Calculations on Mo segregant at the Σ11 (113)[1-10] STGB in fcc Cu (solute on the most highly compressed Cu site, 0.85 nm² of boundary per solute atom) with r2SCAN (remark: this method missed its lab check) yield a dopant or impurity segregation energy, bulk Cu substitutional site as zero (negative if trapped) of -0.05 eV.